Computed values

Aurivillius-phase SrBi2Ta2O9 (Cmc21), Si on Bi's site, in the growth that favours it most, with chemical potentials relative to the elements of -4.79 eV for Si and 0 eV for Bi; r²SCAN with HSE06 band edges (remark: not checked against measurements); formation energy (charge +1, Fermi level at VBM) -0.57 eV; defect formation energy at mid-gap 1.31 eV
amorphous phase of Al$_3$O$_3$N, reaction Al-N + H2 → Al-H + H-N of one molecule with one Al-N bond, attack at Al bearing 1 O and 3 N, at one 1.92 Å bond selected for a low-energy TS, leaving N attached to 4 Al with its other bonds at 101°, 106° and 133° to this one; PBE0-D3(BJ) on r²SCAN+rVV10 geometries (remark: a learned potential made the glass); computed zone-centre energy gap of the cell prior to the molecule's arrival 5.61 eV; computed supercell band gap at Γ with the unreacted molecule nearby 5.72 eV; computed HOMO–LUMO gap of the transition-state cell at Γ 5.39 eV; computed supercell band gap at Γ in the product state 5.81 eV
diamond-cubic Ge (Fd-3m), S on Ge's site next to Si on Ge's site, at the measured lattice, charge +1, spin 1/2, about Cs symmetry, nucleus: Ge with 4 Ge at 2.44 to 2.45 Å, 3.92 Å from the atom with the most spin, mean of 2 alike; PBEsol on HSE06 geometries (remark: the isotropic part lacks core polarization); isotropic ⁷³Ge hyperfine constant -12.7 MHz; ⁷³Ge anisotropic hf coupling A$_{aniso}$ (A∥ = A$_{iso}$ + 2A_aniso) -0.90 MHz
transition state for conversion of Co(CH$_2$CHCH$_2$)(CO)$_3$ and H$_2$O$_2$ into Co(OOH)(CO)$_3$ and CH$_3$CHCH$_2$ by homogeneous vapor-phase protonolysis, S = 1 pathway; ωB97X-D3(BJ); length of the developing hydrogen–carbon bond 1.40 angstrom; forming-bond H-C Mayer BO 0.53
wurtzite-structure Zn$_{0.67}$Mg$_{0.33}$O with 4.17% cation-site occupancy by indium and 2.08% charge-compensating metal-site vacancies, zero stress, one Zn$_{29}$Mg$_{16}$In$_2$O$_{48}$ special quasirandom structure (SQS); r2SCAN (remark: not checked against measurements); a 3.279 angstrom; c 5.117 angstrom
amorphous ternary oxide containing gallium and zinc in a mole ratio of 5 to 1, Ga atom (bonded to 4 O at 1.80 to 1.90 Å), no defects, quench #4; r²SCAN with semicore states (remark: such values missed their lab check; a learned potential made the glass); quadrupole interaction constant C_Q of the ⁷¹Ga nucleus -33.6 MHz
Si–O bond-breaking reaction of the SiO$_2$ model cluster Si(OSiH$_3$)$_2$F-OSiH$_3$ with AcOH in water, plus 3 explicit H2O, etchant conc. 1 M, proceeding associatively; ωB97M-V/C-PCM//B3LYP-D4 (remark: this method missed its lab check); ΔG‡(25 °C, largest rise from reactants or any earlier minimum) 80.7 kJ/mol; base-10 logarithm of the per-bond Eyring rate in s⁻¹ at 25 °C and an etchant concentration of 1 mol L⁻¹ -1.4
bare Ru(0001), band of the W-F stretch of F bonded to Ru and W (mixed with the skeletal bend at W bonded to five F and three Ru; the lower in wavenumber of 2 such; one mode per cell) at the reacting site before the step WF5* → WF4* + F* (earlier: WF6 dissociates at its bond to F), 1.0 nm² cell; PBEsol (remark: such values missed their lab check in r2SCAN+rVV10); harmonic vibrational wavenumber ν̃ 359 cm-1
α-Al$_2$O$_3$ (R-3c, #167), Ga–Mg defect pair (Ga$_{Al}$–Mg$_{Al}$), charge 0, spin 1/2, about C1 symmetry, nucleus: O with 3 Al at 1.86 to 1.95 Å and 1 Ga at 2.08 Å, 2.54 Å from the atom with the most spin; DD-PBE0 on HSE06 geometries; ¹⁷O isotropic hyperfine coupling constant -8.11 MHz; electron–nuclear dipolar coupling constant T for ¹⁷O (A∥ = A$_{iso}$ + 2T) -8.48 MHz; ¹⁷O quadrupole coupling constant 2.60 MHz; local spin population from Voronoi analysis 0.045 electrons
zinc-blende ZnS (F-43m), Cu on Zn's site; r2SCAN; net atomic charge of Cu from Bader analysis, defect charge state -1 0.52 e
α-quartz SiO$_2$(0001) carrying 9.7 F per nm², etch step (*O)2SiF2 + F(g) → (*O)SiF3 + *O• (F• breaking the Si-O back bond, from the Si side), surface unit cell of 1.44 nm²; RPBE//r²SCAN+rVV10 (remark: r2SCAN+rVV10 missed its lab check on barriers; semilocal DFT tends to lower or remove radicals' barriers); energy barrier from the adsorbed state 0.19 eV; TS energy relative to separated reactants 0.10 eV; energy barrier for the back reaction 0.62 eV
Mo impurity in a Σ7 [-111](321) symmetric tilt boundary of FCC Ir, on Ir sites, solute coverage 1.21 atoms/nm²; LAK + Landauer transport (remark: the same calculation in r2SCAN missed its lab check on pure metals' clean boundaries; the solute hardly binds there; the solute's site lies off the boundary plane; may not be converged); increase in resistance-area product over the clean boundary 0.072 fΩ m²; resistance-area product 0.888 fΩ m²; ⟨R⟩, average electron reflection probability 63.6 %; area-normalised Landauer conductance, G/A 0.7165 ×10¹⁵ S/m²
4H-SiC, substitutional Pt on the Si site (Pt$_{Si}$), 4H polytype, charge +1, spin 1/2, on the hexagonal site of Si, about Cs symmetry, nucleus: Si with 4 C at 1.86 to 1.88 Å, 3.15 Å from the atom with the most spin; HSE06; local spin population from Voronoi analysis 0.013 electrons; s-orbital spin population in the atom's PAW sphere -0.001 electrons; integrated p spin density inside the atomic PAW sphere -0.001 electrons; d-orbital spin population in the atom's PAW sphere 0.007 electrons
a single Nb adatom on bare θ-TaN(0001), ending in Ta, unreacted with the surface; PBEsol (remark: the same calculation in r2SCAN+rVV10 missed its lab check; the program warned about an electronic state); −E$_{ads}$, relative to the free atom (positive for stable adsorption) 6.60 eV
slab model of the cubic ZrO$_2$ (111) surface (Fm-3m, free-standing, 5 cation layers), 2 O replaced by NH on each surface per 45 Å² cell; r²SCAN+rVV10 (remark: not checked against measurements); E$_{rel}$ of the parent crystal (reference: bulk monoclinic P21/c) 138.1 meV per cation
pristine (010) facet of Pnma NiSi (smallest lattice constant b), O atom (bonded to C, and to Si of the surface) of intact adsorbed dicobalt hexacarbonyl tert-butylacetylene, coverage 0.44 × 10¹⁴ cm⁻²; PBEsol ΔSCF on r²SCAN+rVV10 geometries (remark: its lab check passed, but had no case like this; the thin slab distorts; the surface is metastable, as it has a lower form; partly dissociated, with a bond stretched by over 18%; a bond of the surface opens); O 1s BE (vs. E$_F$, one-point calibration to experiment) 532.47 eV